PrCoIn5 in P4/mmm was studied in DFT-r2SCAN, where its enthalpy of formation equals -0.33 eV/atom.

C$_{7}$H$_{12}$ClO$_{6}$P in P$\bar{1}$ was studied in r2SCAN+rVV10 shifted to the HSE06 gap, where its refractive index extrapolated to infinite wavelength equals 1.68, its ε$_{∞}$ equals 2.82, its index of refraction at 589 nm equals 1.70, its long-wavelength refractive-index anisotropy equals 0.148, its double refraction for 589 nm light equals 0.164 and its Abbe number (ν$_{d}$) equals 41.

C$_{6}$H$_{22}$CuN$_{4}$O$_{8}$ in P$\bar{1}$ was studied in r2SCAN+rVV10 shifted to the HSE06 gap, where its index of refraction at 589 nm along a principal axis tilted 32° from b equals 1.52, its refractive index n at 35° from [100] (λ = 589 nm) equals 1.60 and its principal index of refraction at λ = 589 nm with vibration direction 17° from c equals 1.63.

Within DFT-r2SCAN, YCo$_{2}$GeSi in I4mm is found to have a lightness in the CIE L*a*b* color space of 70, an a* of 8, a b* value of -4 and a CIE 1976 a,b chroma of 9.

ScRhCuIn in F$\bar{4}$3m was studied in DFT-r2SCAN, where its absorption cross section per unit volume of a small sphere in water from 400 to 700 nm equals 18 μm²/μm³ and its absorption cross section per unit volume of a small sphere in water from 700 to 1350 nm equals 7.6 μm²/μm³.

Within r2SCAN+U, Na3Ca2PuO6 in C2/m is found to have a calculated bandgap of 1.96 eV.

C14 Laves phase SmRu$_{2}$ was studied in DFT-r2SCAN, where its Sm 5d projected DOS at the Fermi level (states/eV per Sm atom) equals 0.35 and its Ru 4d projected DOS at the Fermi level (states/eV per Ru atom) equals 1.17.

Within r2SCAN+rVV10, MnH2Te2 in C2/m is found to have an enthalpy of formation of -0.20 eV/atom.

Within r2SCAN+rVV10, C$_{16}$H$_{10}$O$_{10}$Zn$_{2}$ in P$\bar{1}$ is found to have a stiffness matrix element C$_{45}$ of -3.8 GPa, a stiffness matrix element C$_{46}$ of 8.5 GPa and a stiffness matrix element C$_{56}$ of 2.3 GPa.

Hf$_{2}$V$_{2}$GeSi in P4mm was studied in DFT-r2SCAN, where its free-carrier plasma energy without interband screening equals 3.76 eV, its minimum unscreened plasma energy over polarizations equals 2.76 eV, its first (lowest) plasmon energy equals 18.53 eV, its opaque-surface solar absorptance α$_{sol}$ equals 43 %, its T$_{vis}$ of a 10 nm film equals 21 % and its hyperbolic bandwidth equals 0.00 eV.

IrSi$_{2}$ in Fm$\bar{3}$m was studied in DFT-r2SCAN, where its free-carrier plasma energy without interband screening equals 6.67 eV, its first (lowest) plasmon energy equals 22.30 eV, its plasmonic FOM (−Re ε/Im ε) at 633 nm equals 1.5, its opaque-surface solar absorptance α$_{sol}$ equals 31 %, its T$_{vis}$ of a 10 nm film equals 56 % and its average interband ε₂ between 800 and 2500 nm equals 31.

TaCoRuRh in Pmmm was studied in DFT-r2SCAN, where its stiffness matrix element C$_{11}$ equals 369 GPa, its stiffness matrix element C$_{12}$ equals 230 GPa, its stiffness matrix element C$_{13}$ equals 226 GPa, its stiffness matrix element C$_{22}$ equals 320 GPa, its stiffness matrix element C$_{23}$ equals 156 GPa and its stiffness matrix element C$_{33}$ equals 382 GPa.

Sc$_{6}$As$_{3}$Se$_{2}$S in C2/m was studied in DFT-r2SCAN, where its Sc 3d projected DOS at the Fermi level (states/eV per Sc atom) equals 0.69, its As 4s projected DOS at the Fermi level (states/eV per As atom) equals 0.004, its As 4p projected DOS at the Fermi level (states/eV per As atom) equals 0.062, its Se 4p projected DOS at the Fermi level (states/eV per Se atom) equals 0.069 and its S 3p projected DOS at the Fermi level (states/eV per S atom) equals 0.055.

Within DFT-r2SCAN, FeSi$_{4}$P$_{4}$ in P1 is found to have an electric field gradient (EFG) V$_{zz}$ at iron nuclei of 2.49 ×10²¹ V/m² and a Fe quadrupolar asymmetry parameter η$_{Q}$ of 0.28.

Ag$_{2}$NiCr$_{2}$S$_{6}$ in C2/m was studied in DFT-HSE06, where its calculated minimum direct band gap equals 1.28 eV.

CoRuSb$_{4}$ in P2/m was studied in DFT-r2SCAN, where its enthalpy of formation equals -0.17 eV/atom.

Within DFT-r2SCAN, Ca$_{2}$InF$_{7}$ in P2$_{1}$/c is found to have a calculated minimum direct band gap of 6.16 eV.

Within DFT-r2SCAN, RuIr$_{2}$ in Immm is found to have an average QTAIM atomic volume of Ru of 12.7 Å³ and an average QTAIM atomic volume of Ir of 14.6 Å³.

Within DFT-r2SCAN, Pt4GaSi in P4/mmm is found to have a calculated band gap with SOC of 0.00 eV.

Within DFT-r2SCAN, C15 CaPd$_{2}$ in Fd$\bar{3}$m (remark: metallic, and in good metals electrons carry most of the heat) is found to have an electronic part of the thermal conductivity at room temperature derived from the electrical resistivity via the W–F law of 36 W/(m·K), a bulk modulus divided by modulus of rigidity of 2.64, a longitudinal wave velocity of 4.60 km s⁻¹, a shear sound velocity of 2.31 km s⁻¹, an average speed of sound of 2.59 km s⁻¹, a characteristic Debye temperature Θ of 290 K and a minimum lattice thermal conductivity of 0.73 W/(m·K).

Within DFT-r2SCAN, CaY$_{2}$Cu in P4/mmm is found to have a first-neighbor distance r(Y–Cu) of 2.99 Å and a shortest Ca–Ca bond length of 3.54 Å.

Within r2SCAN+rVV10, RbPbAsCl6 in P312 is found to have an enthalpy of formation of -1.33 eV/atom.

Within DFT-r2SCAN, Na$_{2}$MgO$_{2}$ in P2$_{1}$/c is found to have a hole effective mass at 2° from [101] of 2.5 m_e, a hole effective mass at 20° from [10$\bar{1}$] of 13 m_e and a m$_{h}$* along b of 18 m_e.

Within r2SCAN+U+rVV10, RbKMnCl6 in P312 is found to have a mean Bader charge on rubidium atoms of 0.89 e, a mean Bader charge on potassium atoms of 0.86 e, a mean Bader charge on manganese atoms of 1.69 e and a mean Bader charge on chlorine atoms of -0.57 e.